chalcopyrite ZnSiSb2 by HSEsol => ΔEf -0.02 eV/atom
Sc4Ti2C5 (scandium titanium carbide) (C2/m) by r2SCAN => ΔEf -0.70 eV/atom
Pb2FeMoO6 (lead iron molybdenum oxide) (C2/m) by r2SCAN+U => ΔEf -1.64 eV/atom
Cr1 Nd1 O1 S1 Se1 (C2/m) by r2SCAN => ΔEf -2.15 eV/atom